Calculated properties

| formula | symmetry | system | method | remark | result |
|---|---|---|---|---|---|
| BiSb3S6 | No. 8 | - | HSE06+D3(BJ) | - | calculated minimum direct energy gap 1.100 eV |
| L12 PtPd3 | - | (001)-plane biaxial strain: -3%, cell clamped out of plane | SCAN | doubtful | Fermi-surface average of vF 2.868 10⁵ m/s |
| CsLiMgS2 | No. 119 | - | r2SCAN | - | formation energy per atom -1.61 eV atom⁻¹ |
| Ag2MgSiO4 | No. 121 | - | N12 | - | cell volume per atom 12.6 Å³ per atom |